DFT results

Ag-Al compound Ag8Al (space group I4/mmm, No. 139); GFN1-xTB (tight binding); V/N: 19 Å³ per atom
Pd-Ni-In compound PdNi2In (space group P4/mmm, No. 123); DFT (PBEsol); V/N: 14 Å³ per atom
Sn8GeSi (space group I-4, No. 82); DFT-LDA; minimum optical phonon frequency ω_min at the Γ point (imaginary modes negative): 59.43 cm-1
Sc-Cu-Sn compound ScCuSn (space group P6_3mc, No. 186); r2SCAN-L; V/N: 19 Å³ per atom